Formula, Symmetry, Method, Remark, Result
CeNiAsH₂, "P6₃/mmc, #194", DFT-r2SCAN, -, magnetic moment 0.00 μ_B/atom
Sc₃Cu₂Ga₇, "R3̄m, #166", DFT-r2SCAN, -, mean Sc Bader volume 12.7 Å3; mean Cu Bader volume 15.1 Å3; mean Ga Bader volume 18.1 Å3
C₂₄H₂₂Cu₂I₂N₄, "P1̄, #2", r2SCAN+rVV10, -, bulk modulus K 14 GPa
Pd₂VSe₄, "C2/m, #12", DFT-r2SCAN, elastically unstable, calculated density 7.08 g/cm³
Sm₂Ru₅Ga₉, "I4/mmm, #139", DFT-r2SCAN, -, bare Drude plasma energy 2.33 eV; minimum unscreened plasma energy over polarizations 2.19 eV; lowest plasmon frequency 17.05 eV; α_s (opaque sample) 50 %; visible light transmittance of a 10 nm film 25 %; width of the hyperbolic region 0.00 eV
NaLi2NpBr8, P-1, r2SCAN+rVV10, -, CBM effective mass 30.00 m0
C₁₂H₁₁ClN₄O₂, "P1̄, #2", r2SCAN+rVV10, -, electron m* at 4° relative to [111̄] 4.0 m0; effective mass of electrons at an angle of 25° to the normal of the (100) plane 29 m0; electron m* at 29° relative to [011] 38 m0
Ba₂Au₂Al₆Ge₃, "I4mm, #107", DFT-r2SCAN, -, volume 22.0 Å3/atom
Tl2UTe2Br2, P-1, r2SCAN+rVV10, -, m_h* at 5° from [11̄1] 2.2 m0; hole effective mass at 31° from the a axis 11 m0; m_h* at 22° from [011] 42 m0
Cd₂PdF₈, "C2/m, #12", DFT-r2SCAN, -, ΔE_hull 41 meV/atom; E_coh 3.20 eV/atom; calculated density 5.39 g/cm³
Ba₃Pd₂Ag₂Zn₄, "P3̄m1, #164", DFT-r2SCAN, -, closest Ag–Zn contact distance 2.61 Å; closest Pd–Zn contact distance 2.61 Å; closest Ba–Pd contact distance 3.45 Å; closest Ba–Zn contact distance 3.46 Å
Cu2InSnS4, I-42m, DFT-r2SCAN, -, "ω_p 1.90 eV; Fermi-surface rms average of v_F 2.88 ×10⁵ m/s; product of electrical resistivity ρ and carrier mean free path λ 39.6 ×10⁻¹⁶ Ω m²; lowest plasma frequency ω_p 1.32 eV; ω_p,max 2.14 eV; ρλ product along the best axis 32.7 ×10⁻¹⁶ Ω m²"